Simulation summary

Ga<sub>4</sub>CoTi<sub>5</sub> [#123] / r²SCAN+SOC / orbital moments (spins along a, Co) 0.039 μB
Al0.3125Ga0.6875Sb/InAs0.6875Sb0.3125 on InAs(001) / HSE06+SOC / hole barrier from the first layer into the second 0.155 eV / theoretical second layer's gap 0.099 eV
CoFe<sub>7</sub>N<sub>2</sub> [#225] / DFT-r2SCAN / shear modulus 25.1 GPa / Young's modulus 72.4 GPa / universal anisotropy index 3.0
I-WCu<sub>2</sub>S<sub>4</sub> [#121], Mg at the Cu position (MgCu) / DFT-HSE06 / transition level above valence band (0/-1) 2.17 eV / transition level below conduction band (0/-1) 0.16 eV
HgYKSe<sub>3</sub> [#63] / r²SCAN+rVV10 / field gradient Vzz (Hg) -18.1 ×10²¹ V/m² / field gradient's asymmetry (Hg) 0.47 / quadrupole coupling size (Hg) 169 MHz / highest NQR line (Hg) 87.8 MHz
interface of LaLuO3 with Pb0.5Ba0.5HfO3, (001) orientation, at the in-plane lattice constant of Pb0.5Ba0.5HfO3 / a dielectric-dependent hybrid+SOC (remark: the hole barrier from the first layer into the second missed its lab check) / hole barrier from the first layer into the second -0.203 eV
NiLiBr<sub>4</sub> [#14] / DFT-r2SCAN / Curie Weiss temperature 4.1 K
BiIrBa<sub>2</sub>N [#123] / r²SCAN+rVV10 / field gradient Vzz (Ir) -62.9 ×10²¹ V/m² / field gradient's asymmetry (Ir) 0.00
Sr2GaNbO6 [I4/m], at 300 K / DFT-r2SCAN / median free path (heat carriers) 2.1 nm / median speed (heat carriers) 2.8 km/s / median lifetime (heat carriers) 0.75 ps
OsTm<sub>2</sub>B<sub>6</sub> [#55] / DFT-r2SCAN / field gradient Vzz (Os) 6.26 ×10²¹ V/m² / field gradient's asymmetry (Os) 0.79 / quadrupole coupling size (Os) 130 MHz / highest NQR line (Os) 71.5 MHz
C<sub>16</sub>H<sub>11</sub>NO [#2] / r²SCAN+rVV10 shifted to the HSE06 gap / Abbe number 5.2
CrHgPoO<sub>6</sub> [#15] / DFT-r2SCAN / field gradient's asymmetry (Po) 0.04
Rb<sub>3</sub>Ge<sub>2</sub>H<sub>4</sub> [#15] / r²SCAN+rVV10 / net magnetic moment 0.00 μB per atom
RuCoNb [#194] / DFT-r2SCAN / mean spins by Hirshfeld partitioning (Co) 0.66 μB
BiSbTe<sub>3</sub> [#160], electron carriers / r²SCAN+SOC (remark: The undoped crystal's own electrons and holes change the coefficient by 10 μV/K or more up to 10¹⁹ per cm³ at 300 K, up to 10¹⁹ at 600 K and up to 10²⁰ at 900 K, and the second set's often at heavier doping and lower temperature too. Those values, of which some even have their sign reversed, hang on the gap, and on giving electrons and holes the same relaxation time. r2SCAN usually makes a gap too narrow. HSE06 gives these bands a gap of 0.06 eV) / Seebeck coefficient at 900 K (doping 1e+18 per cm³) 19 μV/K / Seebeck coefficient at 900 K (doping 1e+19 per cm³) 2 μV/K
langasite-type SnGa<sub>5</sub>La<sub>3</sub>O<sub>14</sub>, Al at the Sn position (AlSn), in the growth regime where the defect forms most readily / r²SCAN with HSE06 band edges (remark: further charges may be stable; By its imaginary polar vibration the perfect crystal would distort at 0 K, and these numbers are for the undistorted form) / formation energy with Fermi level in mid gap 0.68 eV
WOF4 [I4] / r²SCAN+rVV10 / rms displacement along one axis at 298 K (W) 0.099 Å / rms displacement along one axis at 298 K (O) 0.127 Å / rms displacement along one axis at 298 K (F) 0.139 Å
Sr<sub>2</sub>CN<sub>2</sub>Cl<sub>2</sub> [#12], O at the Cl position (OCl), in the growth regime where the defect forms most readily / r²SCAN with HSE06 band edges / formation energy with Fermi level in mid gap 1.81 eV
Ca4C3S [P-1] / DFT-r2SCAN / theoretical band gap 0.00 eV
GaIr [#198], 193Ir Mössbauer parameters / DFT-r2SCAN / quadrupole splitting (Ir) 2.25 mm/s / field gradient Vzz (Ir) 14.6 ×10²¹ V/m² / field gradient's asymmetry (Ir) 0.00
InNbO4 [C2/m], Nb vacancy, in the growth that favours it most / r²SCAN with HSE06 band edges / formation energy with Fermi level at valence band top (charge +3) 3.60 eV / formation energy with Fermi level at valence band top (charge +2) 5.24 eV / formation energy with Fermi level at valence band top (charge 0) 6.96 eV / formation energy with Fermi level at valence band top (charge -1) 8.96 eV / formation energy with Fermi level at valence band top (charge -2) 11.70 eV / formation energy with Fermi level at valence band top (charge -3) 14.71 eV
Ir<sub>2</sub>LaCa<sub>2</sub> [#71], 193Ir Mössbauer parameters / DFT-r2SCAN / quadrupole splitting (Ir) 3.09 mm/s / field gradient Vzz (Ir) 19.3 ×10²¹ V/m² / field gradient's asymmetry (Ir) 0.49
IrCoMn<sub>6</sub> [#38] / DFT-r2SCAN / quadrupole coupling size (Ir) 188 MHz / highest NQR line (Ir) 94.1 MHz
Rb2AuBr5 [I4mm] / r²SCAN+rVV10 / field gradient Vzz (Au) -3.04 ×10²¹ V/m² / field gradient's asymmetry (Au) 0.00